formula & symmetry & method & remark & YVO$_{4}$–DyVO$_{4}$ mixing energy (I41/amd endmembers as reference) [meV per atom] \\
\hline
DyO$_8$V$_2$Y & I$\bar{4}$m2 & HISS & doubtful: it includes the strain energy of another functional's geometry & -0.557 \\